First-principles data

| Formula | Space group | System | Method | Adsorption energy of CO by a learned potential, on a structure that it relaxed and DFT didn't [eV] |
|---|---|---|---|---|
| Mg4TiNbRh4 | Cmmm | (010) surface | learned potential, on a structure that it relaxed and DFT didn't | -0.46 |
| NaIr2Si2 | I4/mmm, no. 139 | (001)-oriented surface, slab: large | learned potential, on a structure that it relaxed and DFT didn't | -0.27 |
| CsNb2O4 | Pmm2 | (100) surface, slab: large | learned potential, on a structure that it relaxed and DFT didn't | -0.15 |
| MgIr2Sn2 | P-3m1, no. 164 | (0001)-oriented surface | learned potential, on a structure that it relaxed and DFT didn't | -1.40 |